- wurtzite GaN in P63mc, Ge on Ga's site next to interstitial N, charge +1, spin 1/2, about C1 symmetry, nucleus: Ga with 4 N at 1.90 to 1.93 Å, 1.9 Å from the atom with the most spin: r2SCAN on HSE06 geometries (remark: the isotropic part lacks core polarization; in a test radical the isotropic part was over 25% off the all-electron value) isotropic ⁶⁹Ga hyperfine coupling a 5.56 MHz, axial ⁶⁹Ga hyperfine coupling b (A∥ = a + 2b) 8.96 MHz
- monoclinic gallium sesquioxide, pair made of a substitutional lithium impurity at the gallium site and a substitutional nitrogen impurity at the oxygen site (Li<sub>Ga</sub>–N<sub>O</sub>), charge +2, spin 1/2, on the Ga site with 4 O at a mean 1.84 Å and the O site with 3 Ga at a mean 1.87 Å, about C1 symmetry, nucleus: Ga with 3 O at 1.80 to 1.86 Å and 1 N at 2.06 Å, 2.06 Å from the atom with the most spin: PBEsol on HSE06 geometries (remark: the isotropic part lacks core polarization) isotropic ⁶⁹Ga hyperfine coupling a 26.0 MHz, axial ⁶⁹Ga hyperfine coupling b (A∥ = a + 2b) 8.15 MHz
- zinc-blende gallium monoarsenide, substitutional tantalum impurity at the gallium site (Ta<sub>Ga</sub>), charge +1, spin 1/2, about D2d symmetry, nucleus: Ga with 4 As at 2.45 to 2.50 Å, 4.04 Å from the atom with the most spin, mean of 4 alike: DD-PBE0 on HSE06 geometries (remark: the isotropic part lacks core polarization) isotropic ⁶⁹Ga hyperfine coupling a 3.69 MHz, axial ⁶⁹Ga hyperfine coupling b (A∥ = a + 2b) -0.75 MHz